DFT results

BrClP<sub>2</sub>Zn<sub>4</sub> (I-4) / AM05 / V/N: 22.8 Å^3/atom
AgGaSTe (Cc), Ge<sub>Ga</sub> center, substituted fraction x = 1/8 / PET-MAD-S 1.6 (machine-learned potential) / substitution energy E<sub>sub</sub>: 1.61 eV
MoV (Fd-3m), (1 1 0) surface, film thickness 8.6 Å / DFT-HSE06 (remark: doubtful) / N(E) within ~0.2 eV of E<sub>F</sub>: 0.781 states/eV per atom
Cu<sub>4</sub>MnTe<sub>4</sub> (I-42m) / BEEF-vdW (remark: doubtful: it includes the strain energy of another functional's geometry) / formation energy: -0.06 eV/atom
AuCo<sub>2</sub>Si<sub>4</sub> (R-3m) / DFT-HSE06 / N(E) within ~0.4 eV of E<sub>F</sub>: 0.305 states/eV per atom
Al<sub>3</sub>Ni<sub>2</sub>Y (P6/mmm), V<sub>Al</sub><sup>0</sup> center (site 1 of 2), supercell size: 36 atoms / DFT-HSE06 / N(E) within ~0.4 eV of E<sub>F</sub>: 0.368 states/eV per atom
BiCY<sub>3</sub> (P6<sub>3</sub>/mmc) / DFT-PBEsol / N(E) within ~0.2 eV of E<sub>F</sub>: 1.049 states/eV per atom / Hill shear modulus: 21.74 GPa / VRH Young's modulus: 57.61 GPa / elastic modulus C<sub>11</sub>: 121.8 GPa / elastic modulus C<sub>12</sub>: 40.01 GPa / elastic modulus C<sub>13</sub>: 16.45 GPa
Pt10In5Ga (P2/m) / DFT (LDA) (remark: doubtful: it includes the strain energy of another functional's geometry) / formation energy: -0.45 eV/atom
In<sub>2</sub>S<sub>5</sub>Zn<sub>2</sub> (R3m), Cd<sub>Zn</sub> center (site 1 of 2), substituted fraction x = 1/8 / DFT (LDA) (remark: doubtful: it includes the strain energy of another functional's geometry) / substitution energy E<sub>sub</sub>: 0.60 eV
HfN<sub>2</sub>Zr<sub>3</sub> (Amm2), (0 1 0) surface, film thickness 15.2 Å / r²SCAN+SOC / N(E) within ~0.2 eV of E<sub>F</sub>: 0.578 states/eV per atom
Ta2Pt2Se5Te3 (P3m1) / DFT (LDA) / N(E) within ~0.4 eV of E<sub>F</sub>: 0.440 states/eV per atom
Pb<sub>4</sub>SeSn<sub>2</sub>Te<sub>5</sub> (C2/m) / DFT-r2SCAN (remark: doubtful) / electron effective mass: 0.15 m₀
TaW3S4Se4 (Imm2), neutral W vacancy (next to 4 S and 2 Se), 24-atom cell / r²SCAN+D3(BJ) / N(E) within ~0.4 eV of E<sub>F</sub>: 0.209 states/eV per atom
ClF<sub>6</sub>Na<sub>3</sub>Sn<sub>2</sub> (R-3c) / DFT-PBEsol / bulk modulus K: 20 GPa
clinopyroxene CaFeGe<sub>2</sub>O<sub>6</sub>, (0 0 1) surface, film thickness 7.8 Å / DFT-r2SCAN / average nearest-neighbor distance ⟨d<sub>NN</sub>⟩: 1.820 Å / vertical distance between the film's topmost and bottommost nuclei: 6.667 Å / shortest interatomic distance: 1.702 Å
Mg<sub>2</sub>N<sub>2</sub>Zn (C2/m) / MACE-MPA-0 (machine-learned potential) (remark: doubtful: it relaxed to a cell whose proportions differ from the given one's by over 8%) / formation energy: -0.50 eV/atom
Hf<sub>4</sub>NiSi (P4/mcc) / optB88-vdW / N(E) within ~0.4 eV of E<sub>F</sub>: 0.965 states/eV per atom
AlHf<sub>5</sub>Sn<sub>2</sub> (C2/c), V<sub>Hf</sub><sup>0</sup> center (15-fold site), 32-atom supercell, elemental reference states / DFT-HSE06 (remark: doubtful: it includes the strain energy of another functional's geometry) / E<sub>form</sub>: 2.71 eV
C<sub>3</sub>MoTi<sub>2</sub>W (P1), Hf<sub>Ti</sub> center (site 2 of 2), substituted fraction x = 1/8 / r²SCAN+rVV10 (remark: doubtful: it includes the strain energy of another functional's geometry) / substitution energy E<sub>sub</sub>: 0.25 eV
GdSn<sub>2</sub> (Cmcm) / PBEsol+U+SOC / total magnetic moment per atom: 2.37 μ_B/atom
Al<sub>12</sub>Mo (Im-3), W<sub>Mo</sub> center, substituted fraction x = 1/4 / DFT-HSE06 (remark: doubtful) / N(E) within ~0.4 eV of E<sub>F</sub>: 0.251 states/eV per atom
CoSnY (Pnma) / optPBE-vdW / N(E) within ~0.4 eV of E<sub>F</sub>: 0.784 states/eV per atom
CrMn<sub>4</sub>W (F-43m), Mo<sub>W</sub> center, substituted fraction x = 1/4 / TM (remark: doubtful: it includes the strain energy of another functional's geometry) / substitution energy E<sub>sub</sub>: 0.07 eV
PdPS (Pbcn), sheet, 1 layer / HSE06+D3 / electron affinity: 4.18 eV
Sb4Se3Te3, sheet / DFT-PBEsol (remark: doubtful) / ionization potential (IP): 5.13 eV
Ge<sub>3</sub>Si (Pmma) / DFT-HSE06 / calculated largest energy gap near the Fermi level: 0.890 eV / calculated gap between the highest occupied and lowest unoccupied levels: 0.890 eV
Ga<sub>2</sub>In<sub>3</sub>P<sub>5</sub> (I-4m2), (1 0 0) surface, film thickness 8.0 Å / DFT (LDA) (remark: doubtful: it includes the strain energy of another functional's geometry) / surface energy per unit area: 0.82 J/m^2
AgPt<sub>2</sub> (I4<sub>1</sub>/amd) / HSEsol+SOC / calculated energy gap: 0.00 eV
Ag2CdGeSe3Te (Cm), (010) surface, 4.2 Å film / GAM (remark: doubtful: it includes the strain energy of another functional's geometry) / surface energy per unit area: 0.28 J/m^2
W3Mo (Fm-3m), neutral W vacancy (next to 8 W), 32-atom cell, Mo-rich / DFT-r2SCAN (remark: doubtful) / E<sub>form</sub>: 3.42 eV
Nb<sub>4</sub>O<sub>5</sub> (P4<sub>2</sub>/nmc), N<sub>O</sub> center (site 1 of 2), 2.5% N substitution / DFT-r2SCAN / N(E) within ~0.4 eV of E<sub>F</sub>: 0.305 states/eV per atom
Ag<sub>3</sub>Au (C2/m), V<sub>Au</sub><sup>0</sup> center, supercell size: 36 atoms / DFT-PBEsol / N(E) within ~0.4 eV of E<sub>F</sub>: 0.267 states/eV per atom